{"formula": "amorphous InGaZnO4 of low density (4.75 g/cm³)", "case": "O atom (bonded to 3 In; to 4 In without the defect; 2.93 Å from the defect) at an O vacancy (charge 0; the missing O was bonded to 3 In; nearest metals In at 1.9 Å, In at 2.0 Å, In at 3.0 Å, Zn at 3.3 Å and In at 3.6 Å)", "xc": "LAK on r2SCAN geometries", "remark": "such values missed their lab check; a learned potential made the glass; the sign means little, as η is near 1", "nuclear quadrupole coupling constant C_Q of ¹⁷O [MHz]": -2.49}